Simulation summary

We ran revTPSS on intermetallic Zr$_2$Ni$_6$Al$_5$ (Pm$\bar{3}$, #200) and found that its magnetization M is 0.00 μB/atom. We ran r²SCAN+rVV10 on the (11$\bar{2}$6) surface of indium tin telluride (In$_2$SnTe) (R3m, #160) and found that its surface formation energy is 0.44 J m⁻². We ran r²SCAN on TaV3Cr2B4 (I4/m) and found that its theoretical bandgap energy is 0.00 eV. We ran r²SCAN+rVV10 on copper indium zirconium telluride (CuInZrTe$_4$) (C2/m, #12) and found that its magnetization M is 0.00 μB/atom.